MnRu2Ga (R-3m) / r2SCAN / density of states within about 0.4 eV of the Fermi level: 0.529 states/eV per atom / largest spin moment on one atom: 3.080 μB